DFT results

Ag2 Au2 Pd1 Sb1 (P-4m2), sheared by +4.5% between the [110] and [001] axes
functional: SCAN
density of states within about 0.2 eV of the Fermi level: 0.398 states/eV per atom

C2 Hf1 Si1 (P63mc), (0001)-plane biaxial strain: +1.6%
functional: PET-MAD-S 1.6 (machine-learned potential)
energy relative to the unstrained cell: 6.631 meV/atom
mean in-plane stress, positive in tension: 4.936 GPa